Simulation summary

At the optB88-vdW//rev-vdW-DF2 level, the reaction Si3H8* → SiH3SiH2* + SiH3* on Si-terminated IrSi(011) (axes b < a < c) precovered with 2.5 CH2CHCH2 per nm² (periodic surface cell of 1.57 square nanometres) (remark: not checked against measurements; it may split as it lands) shows a reaction energy for separately adsorbed reactants and products of -2.60 eV.
According to DD-PBE0, Cl on O's site in amorphous InGaZnO4 of low density (4.75 g/cm³) (remark: a learned potential made the glass; not checked against measurements; the sites that gave a value needn't be typical) has a standard deviation over sites of the Fermi level, counted upwards from the conduction band minimum, at which the ion takes two electrons and parts into a neutral O vacancy and a distant ion (charge +1) of 0.21 eV.
According to r²SCAN, a free-standing 3.12 nm thick (111) film of AuAl2 (space group Fm-3m) (27 atomic layers, both faces Al-terminated and cut 0.87 Å above the next Au layer) (remark: not checked against measurements) has a formation energy per atom relative to the parent bulk crystal at 0 K of 0.089 eV/atom and an excess energy per unit nominal surface area at 0 K of 1.23 J m-2.
At the harmonic transition-state theory on optB88-vdW//rev-vdW-DF2 level, the reaction MoOI2* → MoI2* + O* on Si-terminated Mo5Si3(110) (remark: the same calculation in rev-vdW-DF2 missed its lab check on barriers; the saddle has no imaginary mode on a rigid slab) shows a log₁₀ of the forward rate constant k$_{f}$ (s⁻¹) at 200 °C of 10.2, a log₁₀ of the forward rate constant k$_{f}$ (s⁻¹) at 300 °C of 10.7, a log₁₀ of the forward rate constant k$_{f}$ (s⁻¹) at 400 °C of 11.1 and a log10 k$_{b}$ (s⁻¹ per site, unit coverages) at 300 °C of 3.7.